First-principles data

hybrid DFT (HSE06) gives YbCs₂BrCl₃ [No. 71] a m_e* of 0.41 m_0.
HISS predicts that a (11-20) film of SrAlSiH (about 8 Å thick, with Br for the outermost H) has a calculated band-gap energy of 1.22 eV.